Simulation summary

Q: What does DFT-r2SCAN give for CdBeS2 (Pmc21)?
A: The isochoric specific heat at 298 K is 0.454 J/(g K).

Q: What does DFT-r2SCAN give for triclinic barium silver zinc fluoride (BaAg₂ZnF₈) (P-1, no. 2)?
A: The isochoric specific heat at 298 K is 0.469 J/(g K).

Q: What does DFT-r2SCAN give for triclinic CsRe(H₃PO₄)(HPO₄)₂ (P-1, no. 2)?
A: The isochoric specific heat at 298 K is 0.497 J/(g K).

Task: estimate the DFT-r2SCAN result for monoclinic Ca₂(BO₃)Cl (P2₁/c, no. 14).
Answer: isochoric specific heat at 298 K 0.730 J/(g K)

Task: estimate the DFT-r2SCAN result for cubic intermetallic TiRuIrAl (F-43m, no. 216).
Answer: isochoric specific heat at 298 K 0.241 J/(g K)

Task: estimate the DFT-r2SCAN result for tetragonal SLAO (I4mm, no. 107).
Answer: isochoric specific heat at 298 K 0.435 J/(g K)

Task: estimate the r²SCAN+rVV10 result for K4ZrTe4 (P42/nmc).
Answer: isochoric specific heat at 298 K 0.289 J/(g K)

Q: What does DFT-r2SCAN give for orthorhombic indium aluminum nitride (InAl₂N₃) (Cmc2₁, no. 36)?
A: The isochoric specific heat at 298 K is 0.468 J/(g K).